Al3B5As8 [#8] by revTPSS => electronic DOS in a window of about ±0.4 eV centered on the Fermi energy 0.117 states/eV per atom
In2AuSb3 [#8], chemically ordered, Imm2 by LAK => electronic DOS in a window of about ±0.4 eV centered on the Fermi energy 0.456 states/eV per atom
Au4V2O7 [#164] by r2SCAN (remark: doubtful) => electronic DOS in a window of about ±0.4 eV centered on the Fermi energy 0.263 states/eV per atom
Zr3WMo2N6 [#156], under 5 GPa pressure by PBE => electronic DOS in a window of about ±0.4 eV centered on the Fermi energy 0.441 states/eV per atom
Nb2W2S3Se5 [#156] by GFN1-xTB (tight binding) => electronic DOS in a window of about ±0.4 eV centered on the Fermi energy 0.539 states/eV per atom
Pd4Au3Ag2Sn3 [#164], +2.4% (11-20) biaxial strain, out-of-plane dimension fixed by PBEsol => electronic DOS in a window of about ±0.4 eV centered on the Fermi energy 0.413 states/eV per atom, strain-induced change in total energy 15.51 meV per atom, direction-averaged in-plane stress σip (positive for tension) 5.723 GPa
InBP2 [#156] by PBE+D3(BJ) => electronic DOS in a window of about ±0.4 eV centered on the Fermi energy 0.381 states/eV per atom
ZrTiGe2Si2 [P2], +0.5% biaxial strain in the (001) plane by LDA => electronic DOS in a window of about ±0.4 eV centered on the Fermi energy 0.378 states/eV per atom
RuCo2PtSi8 [R3m], -3% biaxial strain in the (0001) plane by LDA => electronic DOS in a window of about ±0.4 eV centered on the Fermi energy 0.316 states/eV per atom
Ti3CoSi8 [#221] by PBE => electronic DOS in a window of about ±0.4 eV centered on the Fermi energy 0.660 states/eV per atom
TiTa2NbO8 [#65] by PBEsol => electronic DOS in a window of about ±0.4 eV centered on the Fermi energy 0.540 states/eV per atom
TaWMo2N4 [#156], ε_[0001] = +1%, uniaxial by PBE => electronic DOS in a window of about ±0.4 eV centered on the Fermi energy 0.419 states/eV per atom